Computed values

crystal	symmetry	case	method	remark	result
tetragonal strontium bismuth niobium oxide Sr2BiNbO6	I4/m	at a pressure of 5 GPa	mBJ	-	hole effective mass (harmonic mean over directions) 0.436 mₑ
tetragonal ordered In0.5Sc0.5N	I-42d	-	DFT (PBEsol)	-	hole effective mass (harmonic mean over directions) 1.624 mₑ; ΔE relative to P3m1 26.16 meV atom⁻¹
rhombohedral LiAsNF	R3m	-	PW91	-	hole effective mass (harmonic mean over directions) 1.505 mₑ
monoclinic ordered PbSe0.8Te0.2	C2/m	-	DFT (PBEsol)	doubtful: the gap is so narrow that the bands may be inverted	hole effective mass (harmonic mean over directions) 0.089 mₑ
hexagonal yttrium indium gallium oxide Y2InGaO6	P-6m2	-	DFT (PBE)	-	hole effective mass (harmonic mean over directions) 1.216 mₑ
tetragonal barium lead titanium oxide BaPbTi2O6	P4mm	-	PBEsol+U	doubtful	hole effective mass (harmonic mean over directions) 1.570 mₑ
orthorhombic HfSnSi2O8	Immm	-	RPBE	-	hole effective mass (harmonic mean over directions) 1.718 mₑ
GeSnO4	P63	-	DFT (PBE)	-	hole effective mass (harmonic mean over directions) 3.027 mₑ
monoclinic ordered Si0.5Ge0.5O2	P21	under biaxial strain of +1.5% in the (001) plane	DFT (PBE)	doubtful	hole effective mass (harmonic mean over directions) 3.138 mₑ
monoclinic tantalum niobium oxide TaNbO5	Pm	ε_biax = +2% in the (010) plane, all other strains zero	DFT (PBE)	doubtful	hole effective mass (harmonic mean over directions) 2.248 mₑ
rhombohedral ordered In1.5Ga0.5O3	R3	-	SCAN	doubtful	hole effective mass (harmonic mean over directions) 1.672 mₑ
monoclinic Mg2GeSnO6	Cc	ε_biax = +1.5% in the (100) plane, all other strains zero	r2SCAN+D3(BJ)	-	hole effective mass (harmonic mean over directions) 5.267 mₑ